{"formula": "wurtzite GaN", "sg": "P63mc", "case": "gallium-on-nitrogen antisite defect (Ga_N), charge -1, spin 1/2, about Cs symmetry, nucleus: Ga with 4 N at 1.91 to 1.95 Å, 4.94 Å from the atom with the most spin, mean of 2 alike", "xc": "HSE06", "remark": "the isotropic part lacks core polarization", "⁶⁹Ga A-tensor eigenvalue of least magnitude [MHz]": 29.8, "middle principal value of A(⁶⁹Ga) by magnitude [MHz]": 30.2, "largest-magnitude principal value of the ⁶⁹Ga hyperfine tensor [MHz]": 37.8}
{"formula": "Mo3Si", "sg": "Pm-3n", "case": "chlorine on the silicon site (Cl_Si)", "xc": "LAK + defect scattering theory", "remark": "not checked against measurements", "dρ_0/dc (c → 0) [μΩ cm per at.%]": 7.94}
{"formula": "Al8Mo3", "sg": "C2/m", "case": "substitutional Cl (Cl_Mo) in the off-centre configuration, the 4i Mo site, cell with β = 101°", "xc": "r2SCAN", "relaxation volume V_rel calculated with a supercell of 220 lattice sites [Å³]": 9.9, "d_min(defect–Al) [angstrom]": 2.39, "off-centre displacement of the Cl defect atom from its site [angstrom]": 1.09}
{"formula": "isolated slab with 6 metal-atom layers built from bulk P21/c HfO2 in the (010) orientation", "case": "-1.5% in-plane biaxial strain, unpassivated", "xc": "r²SCAN+rVV10", "remark": "not checked against measurements; the k-mesh can miss a band edge", "ionisation potential averaged over the two faces [eV]": 8.47, "average electron affinity (EA) of the top and bottom surfaces [eV]": 4.06, "calculated electronic band gap (counting any surface states) [eV]": 4.4}
{"formula": "pristine Mo(110)", "case": "reaction Ru(tmm)(CO)3 → Ru(tmm)(CO)2* + CO* (Ru(tmm)(CO)3 = tricarbonyl(trimethylenemethane)ruthenium) at a full inhibitor layer of acetylacetone (enol) (bound by Hacac → C5H7O2* + ½ H2; 3.3 per nm²), slab cell with a surface area of 1.54 nm²", "xc": "r²SCAN+rVV10", "remark": "an unconfirmed saddle", "Ru–C distance of the forming or breaking bond in the activated complex [angstrom]": 3.00, "C–Mo distance of the forming or breaking bond in the activated complex [angstrom]": 2.57}
{"formula": "diamond-cubic Ge", "sg": "Fd-3m", "case": "nitrogen–vacancy pair (N_Ge–V_Ge), spin state with total moment 1 μB for defect charge -2 and 0 μB for defect charge -3", "xc": "HSE06", "remark": "other motions may carry the capture; depends on the cell's size; such barriers missed their lab check, and real ones can be far lower", "nonradiative hole capture barrier in the Marcus approximation, charge state -3 before capture [eV]": 0.76}
{"formula": "alpha-quartz SiO2", "case": "carbon–hydrogen complex (C_Si–H_i), charge +1, atom: O with 1 C at 1.29 Å and 1 Si at 1.70 Å, 1.3 Å from the defect", "xc": "r2SCAN", "O Bader charge q (ground state) [e]": -1.37, "Bader charge difference Δq of O (defective minus pristine crystal) [e]": 0.25}
{"formula": "4H-SiC", "sg": "P63mc", "case": "Cl on C's site next to a vacancy of Si, 4H polytype, charge +2, spin 3/2, on the hexagonal site of Si and the quasi-cubic site of C, about Cs symmetry, nucleus: Si with 4 C at 1.85 to 1.90 Å, 1.85 Å from the atom with the most spin, mean of 2 alike", "xc": "PBEsol on HSE06 geometries", "remark": "a state with opposed spins is lower; the ground state is unsure; the isotropic part lacks core polarization", "²⁹Si isotropic hf coupling (Axx + Ayy + Azz)/3 [MHz]": 8.50, "anisotropic ²⁹Si hyperfine constant b (A∥ = a + 2b) [MHz]": -0.11}
{"formula": "gaseous SnHEt2", "case": "name: diethylhydridotin", "xc": "binary-encounter-Bethe (BEB) theory on Hartree-Fock orbitals with an ωB97M-V threshold", "remark": "not checked against measurements", "8 eV total electron ionisation (EI) cross-section [Å²]": 0.149, "10 eV total electron ionisation (EI) cross-section [Å²]": 0.597, "12 eV total electron ionisation (EI) cross-section [Å²]": 1.41, "15 eV total electron ionisation (EI) cross-section [Å²]": 3.01, "20 eV total electron ionisation (EI) cross-section [Å²]": 6.67, "30 eV total electron ionisation (EI) cross-section [Å²]": 11.7}
{"formula": "zinc blende GaAs", "case": "gallium vacancy (V_Ga), charge 0, spin 3/2, about C3v symmetry, nucleus: Ga with 4 As at 2.45 to 2.47 Å, 2.46 Å from the atom with the most spin, mean of 3 alike", "xc": "HSE06", "spin density integrated over the atom's Voronoi cell [electrons]": 0.022, "PAW-sphere s spin population of the atom [electrons]": -0.002, "PAW-sphere p spin population of the atom [electrons]": 0.009, "d-projected spin magnetization within the atom's PAW sphere [electrons]": 0.009}
{"formula": "gaseous Cu(vtms)", "case": "name: (vinyltrimethylsilane)copper", "xc": "ωB97X-D3(BJ)", "min. Cu-C distance (centre to ligand) [angstrom]": 2.371, "center-to-ligand d_max(Cu–C) [angstrom]": 2.384}
{"formula": "acetylacetone (enol) adsorbed on bare wurtzite ZnO(10-10)", "case": "molecular adsorbate, areal density 0.75 nm⁻²", "xc": "r²SCAN+rVV10", "remark": "at best metastable, as a reacted form is lower in r2SCAN+rVV10", "energy of adsorption, negative when adsorption is favorable [eV]": -1.65}
{"formula": "heavily Sn-doped 4H-SiC (P6_3mc) with 2.78% substitution on the Si sublattice (1.3×10²¹ cm⁻³)", "case": "neutral dopant in a periodic supercell, hexagonal site with 4 C neighbors, undoped r2SCAN lattice parameters, 3m site symmetry, without SOC", "xc": "r2SCAN", "remark": "not checked against measurements; another form is close in energy, and other methods may prefer it", "conduction band edge shift ΔEc on doping (lowest split level) [eV]": 0.004, "spectral weight of the lowest sublevel of the split CBM [%]": 91, "energy shift on doping of the second-lowest component of the split conduction band minimum [eV]": 0.179, "spectral weight of the second-lowest level of the split conduction band edge [%]": 7}
{"formula": "cleavage of CH2CHCH* into C2H2* and CH2* on δ-Ni2Si(100) terminated by Ni (axis convention b < a < c)", "xc": "optB88-vdW//rev-vdW-DF2", "remark": "not checked against measurements", "reaction energy with each species adsorbed separately [eV]": 0.61}
{"formula": "asymmetric 33.6° grain boundary (-2 -13 5)/(-3 -3 2) (Σ33) in fcc Al", "xc": "RPBE", "remark": "not checked against measurements; sensitive to the k-points", "EGB [J/m2]": 0.55}
{"formula": "an adlayer of CH3 on Al/Ni-terminated NiAl(110)", "case": "0.94 nm² cell", "xc": "optB88-vdW//rev-vdW-DF2", "remark": "not checked against measurements", "average binding energy per adsorbate at 1.1 per nm², with negative meaning bound [eV]": -1.59, "average binding energy per adsorbate at 7.5 per nm², with negative meaning bound [eV]": -1.70, "average binding energy per adsorbate at 8.5 per nm², with negative meaning bound [eV]": -1.73, "average binding energy per adsorbate at 9.6 per nm², with negative meaning bound [eV]": -1.63, "average binding energy per adsorbate at 10.7 per nm², with negative meaning bound [eV]": -1.49}
{"formula": "gaseous ScI2(OH)", "case": "name: hydroxodiiodoscandium", "xc": "ωB97M-V without VV10//ωB97X-D3(BJ)", "remark": "not checked against measurements", "rotationally averaged electronic polarisability in the static limit [Å³]": 16.4}
{"formula": "BN", "sg": "F-43m", "case": "Ta on B's site, charge +2, no free-carrier scattering, 1e20 defects/cm³", "xc": "HSE06 (partly with r²SCAN force constants) + T-matrix and Boltzmann transport", "remark": "the same calculation in r2SCAN missed its lab check on dopants that give free carriers; the defect's scattering is probably a little low; from a small supercell, whose images affect the defect strongly", "lattice thermal conductivity κL at 300 K for a boundary mean free path of 20 nm [W m-1 K-1]": 55.2, "lattice thermal conductivity κL at 300 K for a boundary mean free path of 100 nm [W m-1 K-1]": 127, "lattice thermal conductivity κL at 300 K for a boundary mean free path of 1000 nm [W m-1 K-1]": 198}
{"formula": "the gas-phase oxygen transfer MoO2Cl2 + CO → MoOCl2 + CO2", "xc": "ωB97X-D3(BJ)", "r(Mo–O) of the reacting bond in the first reactant [angstrom]": 1.66, "Mayer bond index for the Mo-O bond that reacts in the first reactant": 1.99, "Mo Hirshfeld charge (first reactant) [e]": 0.89}
{"formula": "gas-phase ion-pair formation e⁻ + ZnMe2(py) → ZnMe(py)⁺ + CH3⁻ + e⁻", "case": "py: pyridine", "xc": "ωB97M-V//ωB97X-D3(BJ)", "remark": "not checked against measurements", "thermochemical onset at 0 K [eV]": 7.70}
{"formula": "the reaction CH3N(CH3)CH2CHN(CH3)CH3* + O* → CH3N(CH3)CH2CN(CH3)CH3* + OH* on Ni(111)", "xc": "optB88-vdW//rev-vdW-DF2", "remark": "not checked against measurements", "reaction energy with each species adsorbed separately [eV]": 0.05}
{"formula": "the reaction SiH2I* → SiHI* + H* on Si-terminated MnP-type RhSi(011) (axes b < a < c)", "xc": "rev-vdW-DF2", "remark": "not checked against measurements", "reaction energy with each species adsorbed separately [eV]": -0.07}
{"formula": "gaseous SiMe(NHMe)", "case": "name: methyl(methylamido)silicon", "xc": "binary-encounter-Bethe (BEB) theory on Hartree-Fock orbitals with an ωB97M-V threshold", "remark": "not checked against measurements", "rate coefficient for ionization by electron impact (Maxwell–Boltzmann distribution, k_BT_e = 2 eV) [m³/s]": 6.5e-16, "rate coefficient for ionization by electron impact (Maxwell–Boltzmann distribution, k_BT_e = 3 eV) [m³/s]": 3.9e-15, "rate coefficient for ionization by electron impact (Maxwell–Boltzmann distribution, k_BT_e = 5 eV) [m³/s]": 2e-14, "rate coefficient for ionization by electron impact (Maxwell–Boltzmann distribution, k_BT_e = 10 eV) [m³/s]": 9.1e-14}
{"formula": "RuCp2 adsorbed on Al-terminated RuAl(100)", "xc": "rev-vdW-DF2", "adsorption-induced change in zero-point energy [eV]": 0.01, "net atoms-in-molecules (AIM) charge of the adsorbate [e]": -0.08, "ΔΦ_ads at an area of 1.61 nm² per adsorbate [eV]": -0.31, "wavenumber of the stiffest harmonic adsorbate mode [1/cm]": 3156}